Au_Co (12-fold site) in rhombohedral Co7 Ge3 Si3 Ti4 (space group R3m, no. 160) (1 out of 14) was studied in GGA-PBEsol, where its DOS within ~0.4 eV of EF equals 0.826 states/eV per atom.

Neutral V_Sr (site 2 of 3) in tetragonal Ca1 Fe4 O12 Sr3 (space group P4/mmm, no. 123) (cell size N_atoms = 40) was studied in HSE, where its DOS within ~0.4 eV of EF equals 0.086 states/eV per atom, its spin polarisation near the Fermi level equals 62.47 % and its largest local magnetic moment (spin contribution) equals 3.479 μB.